LaMg4Ag2 (P42/mnm, #136); r²SCAN; electronic DOS at the Fermi energy 0.48 per eV per atom
CoRu4Al5 (P4/mmm, #123); r²SCAN; electronic DOS at the Fermi energy 0.69 per eV per atom